First-principles data

We ran HSE06 on Pt at the Zr position in monoclinic zirconia (M_tot = 1 μ_B at q = -1, M_tot = 0 μ_B at q = -2, metastable state at q = -1) (remark: one charge is never the lowest (negative U); such barriers missed their lab check, and real ones can be far lower) and found that its classical capture barrier from the configuration-coordinate curves (electron capture at charge -1) is 0.96 eV and its Marcus capture barrier (electron capture at charge -1) is 0.96 eV.
We ran DD-r2SCAN on the complex formed by interstitial F and Hf at the Si position in alpha-quartz silica (P3221) (M_tot = 0 μ_B at q = +1, M_tot = 1 μ_B at q = 0, metastable state at q = +1) (remark: the same atoms are lower as another defect; a lower electronic state was found; one vibration describes it poorly; from an extrapolated curve; such barriers missed their lab check, and real ones can be far lower) and found that its classical capture barrier from the configuration-coordinate curves (electron capture at charge +1) is 0.68 eV.
When Mg on Hf's site next to a vacancy of O in monoclinic HfO2 (P21/c) (on the O site with 3 Hf neighbours at a mean 2.08 Å, net spin 0 μB at charge 0 and 1 μB at charge -1, in a metastable form at charge 0) is calculated with HSE06 (remark: from an extrapolated curve; such barriers missed their lab check, and real ones can be far lower), the classical capture barrier from the configuration-coordinate curves (electron capture at charge 0) is 0.00 eV.
When Li on Al's site in alpha-Al2O3 (R-3c) (net spin 2 μB at charge +2 and 1 μB at charge +1) is calculated with HISS (remark: such barriers missed their lab check, and real ones can be far lower), the classical capture barrier from the configuration-coordinate curves (hole capture at charge +1) is 0.11 eV.
When N on O's site in cubic Y2O3 (Ia-3) (net spin 2 μB at charge +3 and 1 μB at charge +2) is calculated with r²SCAN (remark: it has rearranged away from the named sites; one charge is never the lowest (negative U); the host also self-traps holes; such barriers missed their lab check, and real ones can be far lower), the classical capture barrier from the configuration-coordinate curves (hole capture at charge +2) is 0.10 eV.
When the complex formed by interstitial F and a substitutional Zn dopant in Si (silicon) (overall spin moment 2 μB when the defect charge is +1, 1 μB when it is 0) is calculated with HISS (remark: the spin is unsure; from an extrapolated curve; such barriers missed their lab check, and real ones can be far lower), the classical capture barrier from the configuration-coordinate curves (electron capture at charge +1) is 2.35 eV, the Marcus capture barrier (electron capture at charge +1) is 1.29 eV, the classical capture barrier from the configuration-coordinate curves (hole capture at charge 0) is 0.01 eV and the Marcus capture barrier (hole capture at charge 0) is 0.01 eV.
When the complex formed by In at the Ga position and Fe at the Ga position in GaN (gallium nitride) (overall spin moment 4 μB when the defect charge is +1, 5 μB when it is 0) is calculated with HISS (remark: the carrier changes its orbital on the way; from an extrapolated curve; such barriers missed their lab check, and real ones can be far lower), the classical capture barrier from the configuration-coordinate curves (hole capture at charge 0) is 0.10 eV and the Marcus capture barrier (hole capture at charge 0) is 0.10 eV.
When C on N's site next to a vacancy of Al in wurtzite AlN (P63mc) (net spin 0 μB at charge 0 and 1 μB at charge -1, in a metastable form at charge 0) is calculated with DD-r2SCAN (remark: one charge is never the lowest (negative U); the same atoms are lower as another defect; a lower electronic state was found; the carrier changes its orbital on the way; such barriers missed their lab check, and real ones can be far lower), the classical capture barrier from the configuration-coordinate curves (hole capture at charge -1) is 0.04 eV and the Marcus capture barrier (hole capture at charge -1) is 0.02 eV.
We ran HSE06 on the complex formed by interstitial H and F at the O position in HfZrO4 (HZO) (Pc) (at an O site coordinated by 1 Hf and 2 Zr (mean distance 2.11 Å), magnetic moment 1 μB in charge state +1 and 0 μB in charge state 0, metastable configuration in charge state 0) (remark: one charge is never the lowest (negative U); from an extrapolated curve; such barriers missed their lab check, and real ones can be far lower) and found that its classical capture barrier from the configuration-coordinate curves (electron capture at charge +1) is 0.13 eV and its Marcus capture barrier (electron capture at charge +1) is 0.12 eV.
When Au at the Sn position in tetragonal rutile tin dioxide (overall spin moment 0 μB when the defect charge is +1, 1 μB when it is 0) is calculated with DD-r2SCAN (remark: from an extrapolated curve; such barriers missed their lab check, and real ones can be far lower), the classical capture barrier from the configuration-coordinate curves (electron capture at charge +1) is 0.04 eV.
When the complex formed by the Ga vacancy and Zr at the Ga position in β-gallium oxide (4-fold O-coordinated Ga site (mean distance 1.84 Å) and 4-fold O-coordinated Ga site (mean distance 1.84 Å), total magnetic moment 1 μB for q = -1 and 0 μB for q = -2, metastable configuration for q = -1) is calculated with DD-r2SCAN (remark: it has rearranged away from the named sites; one charge is never the lowest (negative U); such barriers missed their lab check, and real ones can be far lower), the classical capture barrier from the configuration-coordinate curves (electron capture at charge -1) is 0.55 eV and the Marcus capture barrier (electron capture at charge -1) is 0.60 eV.
When a vacancy of Ca in CaF2 (Fm-3m) (net spin 1 μB at charge -1 and 0 μB at charge -2) is calculated with HSE06 (remark: one vibration describes it poorly; such barriers missed their lab check, and real ones can be far lower), the classical capture barrier from the configuration-coordinate curves (electron capture at charge -1) is 1.04 eV.
We ran HISS on Cu at the Ti position in rutile titanium dioxide (M_tot = 5 μ_B at q = +2, M_tot = 4 μ_B at q = +1, metastable state at q = +1) (remark: the same atoms are lower as another defect; depends on the cell's size; from an extrapolated curve; such barriers missed their lab check, and real ones can be far lower) and found that its classical capture barrier from the configuration-coordinate curves (electron capture at charge +2) is 1.49 eV and its Marcus capture barrier (electron capture at charge +2) is 0.75 eV.
When the complex formed by interstitial H and Sn at the Zn position in ZnO (zinc oxide) (overall spin moment 1 μB when the defect charge is +2, 0 μB when it is +1) is calculated with HISS (remark: one charge is never the lowest (negative U); the pair isn't bound at some charges; from an extrapolated curve; such barriers missed their lab check, and real ones can be far lower), the classical capture barrier from the configuration-coordinate curves (electron capture at charge +2) is 0.31 eV.
We ran HSE06 on Sb at the Ga position in GaAs (gallium arsenide) (overall spin moment 1 μB when the defect charge is +1, 0 μB when it is 0) (remark: such barriers missed their lab check, and real ones can be far lower) and found that its classical capture barrier from the configuration-coordinate curves (electron capture at charge +1) is 0.03 eV, its Marcus capture barrier (electron capture at charge +1) is 0.01 eV, its classical capture barrier from the configuration-coordinate curves (hole capture at charge 0) is 1.19 eV and its Marcus capture barrier (hole capture at charge 0) is 1.39 eV.
When interstitial N in 3C-SiC (F-43m) (net spin 1 μB at charge 0 and 0 μB at charge -1) is calculated with HISS (remark: a lower electronic state was found; the carrier changes its orbital on the way; such barriers missed their lab check, and real ones can be far lower), the classical capture barrier from the configuration-coordinate curves (electron capture at charge 0) is 0.42 eV, the Marcus capture barrier (electron capture at charge 0) is 0.22 eV and the Marcus capture barrier (hole capture at charge -1) is 0.60 eV.
We ran DD-r2SCAN on the complex formed by a substitutional Ga dopant and a substitutional Al dopant in Ge (germanium) (overall spin moment 1 μB when the defect charge is -1, 0 μB when it is -2) (remark: the pair isn't bound at some charges; from an extrapolated curve; such barriers missed their lab check, and real ones can be far lower) and found that its classical capture barrier from the configuration-coordinate curves (hole capture at charge -2) is 0.43 eV.
When the complex formed by an O interstitial and Al at the Ga position in InGaZnO4 (IGZO) (P2/m) (no cation disorder, net spin moment per supercell 0 μB in charge state +2 and 1 μB in charge state +1) is calculated with DD-r2SCAN (remark: one vibration describes it poorly; the carrier changes its orbital on the way; such barriers missed their lab check, and real ones can be far lower), the classical capture barrier from the configuration-coordinate curves (electron capture at charge +2) is 0.26 eV and the classical capture barrier from the configuration-coordinate curves (hole capture at charge +1) is 1.05 eV.
When B at the Ge position in alpha-quartz germanium dioxide (overall spin moment 1 μB when the defect charge is 0, 0 μB when it is -1) is calculated with HSE06 (remark: the carrier changes its orbital on the way; one vibration describes it poorly; such barriers missed their lab check, and real ones can be far lower), the classical capture barrier from the configuration-coordinate curves (electron capture at charge 0) is 0.60 eV.